Formula; Space group; Functional; Result
marcasite-type RuP2; Pnnm; r2SCAN+rVV10; "VRH shear modulus G 154.9 GPa; Young's modulus (Voigt–Reuss–Hill average) 371.3 GPa; VRH Poisson's ratio 0.199; vL (polycrystal) 8.131 km/s; transverse acoustic velocity vT in polycrystalline form 4.985 km/s"
cubic intermetallic MnPb; P213, cubic; PET-OMat-S (machine-learned potential); mean atomic volume 21.4 Å³ per atom
YGaAl2O6; Cm; GGA-PBEsol; "crystallographic density Dx 4.578 g/cm3; average nearest-neighbor distance 1.862 Å; unit cell dimension a 12.25 Å; b 3.151 Å; c lattice constant 5.884 Å; angle β between the conventional lattice vectors a and c 99.62 deg"
rhombohedral intermetallic RhCo; R-3m, rhombohedral; RPBE; "density of states within about 0.4 eV of the Fermi energy 1.387 states/eV per atom; spin polarisation in the vicinity of the Fermi level -30.34 %; largest atomic spin magnetic moment 1.936 μB"